Simulation summary

Formula & Case & Theory & Remark & Result \\
\hline
HCl adsorbed on Si-terminated Mo3Si(110) & - & r2SCAN+rVV10//rev-vdW-DF2 & the same calculation in rev-vdW-DF2 missed its lab check on binding energies & harmonic free energy of adsorption at 10 Pa (200 °C) 0.67 eV; harmonic free energy of adsorption at 10 Pa (300 °C) 0.87 eV; harmonic free energy of adsorption at 10 Pa (400 °C) 1.06 eV \\
Cu(100)-supported Rh3 cluster & lowest total energy among the structures sampled, no cluster-surface reaction & RPBE & the same calculation in r2SCAN+rVV10 missed its lab check & binding energy per atom against isolated adatoms (positive if bound) 0.42 eV; energy to detach one atom as an isolated adatom 0.73 eV; energy per atom relative to the bulk metal 1.02 eV; binding energy per atom against free atoms (positive if bound) 3.96 eV \\
bare Ru(0001) & Hf atom (bonded to 4 I, and to 3 Ru of the surface) of intact adsorbed HfI4, coverage 0.99 per nm² & RPBE ΔSCF on r2SCAN+rVV10 geometries & not checked against measurements; partly dissociated, with a bond stretched by over 18%; less sure for a transition metal in a compound & core-level Hf 4f7/2 binding-energy shift (relative to Hf bonded to 4 I in gaseous HfI4, after adding the adsorbate-free surface's work function) -3.02 eV \\
gaseous IrMe(CO)3 & name: tricarbonyl(methyl)iridium & ωB97M-V//ωB97X-D3(BJ) & - & Ir 5d share of the orbital emptied by vertical ionization 78 %; Ir 6s share of the orbital emptied by vertical ionization 18 %; root-mean-square radius of the orbital emptied by vertical ionization 1.2 Å \\
gas-phase reaction BCl2(NiPr2) → BCl2 + NiPr2 & - & ωB97M-V//PBE0-D3(BJ) & not checked against measurements & bond dissociation enthalpy at 298 K 515.0 kJ/mol; Gibbs energy of reaction at 298 K and 1 bar 454 kJ/mol; Gibbs energy of reaction at 500 K and 1 bar 411 kJ/mol; Gibbs energy of reaction at 700 K and 1 bar 370 kJ/mol \\
Hf0.5Zr0.5O2/SiO2 on Si(001) & O atom (bonded to 2 Si at 1.60 to 1.64 Å with an angle of 140°; 3.5 Å from the defect's centre; 0.8 Å into the amorphous SiO2 from the Si/SiO2 interface at the channel's lower face) at a Si dangling bond (backed by three Si) (charge 0; spin moment 1 μB; 0.7 Å into the Si from the Si/SiO2 interface at the channel's lower face) in a stack & HSE06 & one small model of the interface & intrinsic-atomic-orbital (IAO) charge of O (ground state) -0.90 e \\
amorphous InGaZnO$_4$ & H that isn't a hydroxyl's at interstitial H (charge 0; with a neutral H atom or a hole on O) & r2SCAN & a learned potential made the glass; such forms are almost never the stable ones; some sites aren't minima in HSE06; most sites ionize in HSE06 & isotropic ¹H hyperfine coupling (mean over 17 sites) 866 MHz; isotropic ¹H hyperfine coupling (lowest of 17 sites) 398 MHz; isotropic ¹H hyperfine coupling (highest of 17 sites) 1131 MHz; scatter (1σ) of the isotropic ¹H hyperfine coupling (over 17 sites) 231 MHz; isotropic ¹H hyperfine coupling (mean over the 4 sites where it's bonded to 1 In and 1 Zn) 636 MHz; isotropic ¹H hyperfine coupling (mean over the 9 sites where it's bonded to 1 Zn) 1038 MHz \\
fluorosilicate glass (SiOF) with 7% F (modelled as Si36F8O68) & reaction Si-F + NH3 → Si-NH2 + HF of one molecule with one Si-F bond, at one 1.58 Å bond picked for a low transition state, with the attacked Si bonded to F at 1.58, O at 1.60, O at 1.61 and O at 1.62 Å, and the leaving F to Si at 1.58 Å, the 2nd of 2 such & PBE0-D3(BJ) on r2SCAN+rVV10 geometries & the same calculation in r2SCAN+rVV10 missed its lab check on reaction energies; the glass is a bond-switching model & reaction energy (from the free gas and the empty glass, with the by-product removed to the gas, negative if favourable) 0.64 eV \\